First-principles data

crystal  symmetry  system  theory  remark  residual resistivity of one spin channel alone (spin parallel to the starting moments) [μΩ cm]  residual resistivity of one spin channel alone (spin antiparallel to the starting moments) [μΩ cm]
CoAl  Pm-3m  random vacancies on the Al sublattice, 6.1 per 100 lattice sites, or 12% of the Al sites, begun with parallel moments, atoms at rest, averaged over directions  LDA + Kubo-Greenwood on PBEsol geometries  not fully relaxed  84  130
Al  Fm-3m  cobalt atoms randomly occupying aluminum lattice sites, 12.0 per 100 lattice sites, begun with parallel moments, atoms at rest, averaged over directions  LDA + Kubo-Greenwood on PBEsol geometries  -  82  82
amorphous Ni72Al18C10 (a-Ni72Al18C10)  -  melt-quenched, begun with parallel moments, atoms at rest  LDA + Kubo-Greenwood on PBEsol geometries  the same calculation in PBEsol missed its lab check on glasses; some light atoms bonded to each other; a learned potential made the glass  190  190